Computed values

| Formula | Space group | Case | Method | Result |
|---|---|---|---|---|
| AgAlP2SeS5 | P1 | - | r2SCAN meta-GGA | directional harmonic mean hole mass ⟨1/m_h*⟩⁻¹ 0.967 m_0 |
| Pb4CGe3 | P3m1 | - | r2SCAN meta-GGA | theoretical density 7.954 g/cc; average nearest-neighbour interatomic distance 2.504 Å; a-axis length 3.837 Å; lattice constant c 17.33 Å; d_avg (Pb site to first-shell neighbours) 2.883 Å |
| GeSi6C6Sn | R3m | - | r2SCAN meta-GGA | formation energy per atom 0.1 eV/atom |
| ordered HfS1.5Se0.5 | Pm | - | DFT-LDA | calculated bandgap energy 0.7 eV |
| UIrGa5 | P4/mmm | +1.5% uniaxial strain along [100], other dimensions held | r2SCAN+SOC | density of electronic states g(E) within roughly 0.2 eV on either side of the Fermi level 0.562 states/eV per atom |
| Ba2UCoO6 | Fm-3m | - | DFT (PBEsol) | compression modulus 130 GPa |
| Hf2O | P-3m1 | - | DFT-LDA | volume per atom 14 Å³ per atom |
| Au3InBi | P3m1 | +2% biaxial strain in the (0001) plane | WC | density of electronic states g(E) within roughly 0.2 eV on either side of the Fermi level 0.369 states/eV per atom; direction-averaged in-plane stress σ_ip (positive for tension) 2.486 GPa |
| Co2PdGeSi2 | P4/mmm | - | PBEsol+DMFT | highest long-lived on-site d-electron moment in the paramagnetic (PM) phase 0.308 Bohr magnetons; maximum instantaneous local moment of a d shell 1.348 Bohr magnetons; quasiparticle mass enhancement 1.519 |
| SnH2F2 | C2/c | - | r2SCAN+rVV10 | calculated min. direct gap 5.820 eV |
| ordered AgCd0.5Zn1.5GaS4 | P1 | +3% uniaxial strain along [010] | r2SCAN meta-GGA | directional harmonic mean hole mass ⟨1/m_h*⟩⁻¹ 0.565 m_0; E(ε) − E(0) 3.961 meV/atom; σ (uniaxial, tension positive) 2.097 GPa |
| Cu4PbSiS4Se2 | Cm | - | r2SCAN meta-GGA | formation energy per atom -0.4 eV/atom |